{"compound": "gaseous RuO3F2", "system": "name: difluorotrioxoruthenium", "method": "G0W0@ωB97X-D3(BJ)//ωB97X-D3(BJ)", "remark": "not checked against measurements; spin-contaminated", "EB of occupied level 7 (numbered from the HOMO, degenerate levels grouped) [eV]": 15.2, "EB of occupied level 8 (numbered from the HOMO, degenerate levels grouped) [eV]": 15.5, "EB of occupied level 9 (numbered from the HOMO, degenerate levels grouped) [eV]": 18.3, "EB of occupied level 10 (numbered from the HOMO, degenerate levels grouped) [eV]": 18.3, "EB of occupied level 11 (numbered from the HOMO, degenerate levels grouped) [eV]": 18.7, "EB of occupied level 12 (numbered from the HOMO, degenerate levels grouped) [eV]": 30.6}
{"compound": "gaseous Se(SiMe3)F", "system": "name: fluoro(trimethylsilyl)selenium", "method": "G0W0@ωB97X-D3(BJ)//ωB97X-D3(BJ)", "EB of occupied level 7 (numbered from the HOMO, degenerate levels grouped) [eV]": 14.8, "EB of occupied level 8 (numbered from the HOMO, degenerate levels grouped) [eV]": 14.8, "EB of occupied level 9 (numbered from the HOMO, degenerate levels grouped) [eV]": 15.1, "EB of occupied level 10 (numbered from the HOMO, degenerate levels grouped) [eV]": 15.2, "EB of occupied level 11 (numbered from the HOMO, degenerate levels grouped) [eV]": 16.4}